crystal & system & functional & remark & result \\
\hline
a 6-atom Mn cluster on Si(111), with one CH3 on each top Si atom & lowest flat-lying form & r²SCAN+rVV10 & may include a change of the surface itself; its magnetic state differs between methods; the flat form isn't level & shortest Mn-Mn bond length in the cluster 2.47 angstrom; closest contact with a surface H atom 2.61 angstrom; Bader charge transfer from the cluster to the support (positive when the cluster loses electrons) 0.24 e; net Hirshfeld spin moment of the cluster 19.7 Bohr magnetons; E_adh (vs. isolated cluster at its as-adsorbed geometry, positive if bound) 0.71 eV \\
(0001) face of beta-Si3N4 bearing 6.0 fluorine atoms and 6.0 NH groups per square nanometer & etch step (*N)2SiF2 + HF(g) + H2O(g) → (*N)SiF3 + *NH + H2O(g) (HF breaking the Si-N back bond, with H2O as the proton's relay; once the site has reacted with 1 HF; the site also has a dative bond to *NH2), supercell cross-section 1.50 nm² & r²SCAN+rVV10 & one edge is a state of the slab's back & theoretical thin-slab bandgap (before the etch step, surface states included) 4.61 eV; theoretical electronic band gap of the thin slab in the transition structure, with surface states included 4.61 eV \\
H interstitial in amorphous In-W-O (In:W = 14:1) & average over samples, Fermi energy at the conduction band bottom, with respect to ½H2 & DD-PBE0 & a learned potential made the glass; not checked against measurements; single trapped electrons weren't searched, and may be lower in hybrids & formation energy at the most stable site in charge state +1 -1.20 eV; E_form at the most stable site (q = -1, hydride only for q = -1) 0.65 eV \\
m-HfO2 & Al incorporated on the Hf sublattice neighboring an O monovacancy, O site, CN = 3 (Hf), d_avg = 2.08 Å, M = 1 μB (q = 0), 0 μB (q = -1), metastable at q = -1 & HSE06 & the host also self-traps holes; such energies were too low in their lab check & vertical PL energy, valence band hole captured by the defect at q = -1 3.75 eV \\